Within ωB97M-V/SMD//B3LYP-D4, the oxidation of the Ge–Ge bond in the Ge model cluster GeH2(GeH3)-GeH3 by aqueous HOCl (3 further explicit waters, etchant at 1 mol/L, one-step oxidation) (remark: this method missed its lab check; B3LYP-D4 and ωB97M-V disagree, so the saddle may be misplaced; only the oxidant's O transfer was searched, and its Cl transfer may be much faster; ωB97M-V's barriers for Ge and SiGe are far above those from measured etch rates) is found to have a solvation part of ΔG_act (continuum model, T = 25 °C) of -25.3 kJ mol⁻¹, a contribution of the zero-point energy change to the free energy of activation at 25 °C of -1.2 kJ mol⁻¹, a thermal enthalpy part of the Gibbs energy barrier at 25 °C of 5.9 kJ mol⁻¹ and an entropic contribution (−TΔS‡) to the Gibbs free energy of activation at 25 °C of 39.9 kJ mol⁻¹.